Calculated properties

Task: estimate the DFT-r2SCAN result for orthorhombic TaRh2 intermetallic in #62 (absolute temperature 600 K).
Answer: frequency below which heat is carried (50%) 69 cm-1 and frequency below which heat is carried (90%) 164 cm-1

Q: What does DFT-r2SCAN give for the Cr 2p core level of CrB4 in Immm (reference: chromium, in space group 229)?
A: The binding energy from the Fermi level is 574.15 eV, the binding energy shift is -0.11 eV, the initial state part of the shift is -0.31 eV and the screening part of the shift is 0.20 eV.

Q: What does r²SCAN+rVV10 give for rhombohedral MnSnTe2 (manganese tin telluride) in #166?
A: The mean phonon frequency (Mn) is 116 cm-1, the mean phonon frequency (Sn) is 79 cm-1 and the mean phonon frequency (Te) is 86 cm-1.

Q: What does r²SCAN with spin–orbit coupling give for hole carriers in Gd2S3-type Y2O3 in #62?
A: The Seebeck coefficient at 300 K (doping 1e+18 per cm³) is 746 μV/K, the Seebeck coefficient at 300 K (doping 1e+19 per cm³) is 548 μV/K, the Seebeck coefficient at 300 K (doping 1e+20 per cm³) is 353 μV/K and the Seebeck coefficient at 300 K (doping 1e+21 per cm³) is 171 μV/K.